## TiI4 adsorbed on Al-terminated Al3Ti(110)
rev-vdW-DF2 results
remark: this method missed its lab check on binding energies
ΔG<sub>ads</sub> (harmonic approximation, 200 °C, 10 Pa): -1.05 eV
ΔG<sub>ads</sub> (harmonic approximation, 300 °C, 10 Pa): -0.77 eV
ΔG<sub>ads</sub> (harmonic approximation, 400 °C, 10 Pa): -0.50 eV

## Si(100)-2×1 surface saturated with H–Si–Si–NH<sub>2</sub> dimers, all oriented the same way within a row, Cl atom (no bond to the surface; accepting 2 H bonds from N) of reacted Cl2 (split into Cl (on Si) and Cl (with no bond to the surface)), coverage 0.85 per nm²
PBEsol ΔSCF on r²SCAN+rVV10 geometries results
remark: not checked against measurements; other products may be lower
BE(Cl 2p3/2) − BE(Cl 2p3/2, Cl bonded to Cl in Cl<sub>2</sub> gas): -6.83 eV

## combined attack of H<sub>3</sub>PO<sub>4</sub>(aq) and H<sub>3</sub>O⁺(aq) that cleaves the Si–N bond in silicon nitride modeled as the cluster Si(NHSiH<sub>3</sub>)<sub>2</sub>F-NHSiH<sub>3</sub>, 3 further explicit waters, etchant at 1 mol/L, its parts already together, an alternative to the lowest path found, associative path
ωB97M-V/C-PCM//B3LYP-D4 results
remark: this method missed its lab check; ωB97M-V's Si-N barriers are far below those from measured etch rates
overall free-energy barrier ΔG‡ (25 °C, largest climb from the reactants or any earlier minimum): 37.0 kJ mol⁻¹

## monoclinic ZrO<sub>2</sub>, Si substituting for Zr, net spin 0 μB at charge 0 and 1 μB at charge -1, in a metastable form at charge 0
HSE results
remark: from an extrapolated curve; such barriers missed their lab check, and real ones can be far lower
classical electron-capture energy barrier from the crossing of the configuration-coordinate curves, initial charge 0: 0.25 eV
Marcus-theory energy barrier to electron capture, initial charge 0: 0.15 eV

## clean Ge(001)-(2×1) surface, ε<sub>xx</sub> = ε<sub>yy</sub> = −1.5%, reaction PH3(g) → PH2* + H* (dissociative adsorption) at the two atoms of one dimer (bare Ge and bare Ge), 2.48 nm² cell
r²SCAN+rVV10 results
remark: not checked against measurements
pre-reaction adsorption energy, negative when bound: -1.05 eV
E(product) − E(separated reactants): -1.56 eV

## thermal-mode ALD of WSi2, step 1 WBr5, step 2 SiH3N(CH3)2, on the Si-terminated tetragonal WSi2(112) growth surface, doses: 10 Pa for 2 s then 100 Pa for 10 s, with 5 s purges
a mean-field microkinetic model on r²SCAN+rVV10//rev-vdW-DF2 (worse than guessing on published processes) results
remark: this model missed its lab check; growth from the precursor alone may be false; some by-products' volatility is assumed; saturation is unsure, as dense layers rebuild the surface; no growth of WSi2; that may be false, as this functional puts deposition too far uphill
net Si loading per cycle at T = 100 °C: 0.00 atoms/nm²
net W loading per cycle at T = 100 °C: 0.00 atoms/nm²
net Si loading per cycle at T = 200 °C: 0.00 atoms/nm²
net W loading per cycle at T = 200 °C: 0.00 atoms/nm²

## F_O in a-InGaZnO<sub>4</sub> (cooling rate 270 K/ps), at an O site originally bonded to Ga at 1.80 Å, In at 2.16 Å, In at 2.17 Å
HSE06 (relaxed in HSE06) results
remark: a learned potential made the glass; not checked against measurements; one site in one model
E<sub>c</sub> − ε(−1/+1): -0.20 eV

## In-Ga-Zn oxide (amorphous, 1:3:2 metal atomic ratio), O atom (bonded to 2 Ga and 1 Zn; 3.00 Å from the defect) at interstitial H (charge -1; as H on metal; nearest metals In at 1.8 Å, Zn at 2.2 Å, Zn at 2.9 Å, Zn at 2.9 Å and Ga at 3.1 Å)
r²SCAN results
remark: not checked against measurements; a learned potential made the glass; usually not the lowest form at this charge; includes a lasting rearrangement of the glass; without the cell's charged background, about 0.2 eV higher per unit of positive charge; with the core hole its sign may differ
O 1s BE shift (initial state only) vs. mean O BE of the defect-free film: 0.49 eV
O 1s binding energy shift in the initial-state approximation, relative to the same atom without the defect: -0.16 eV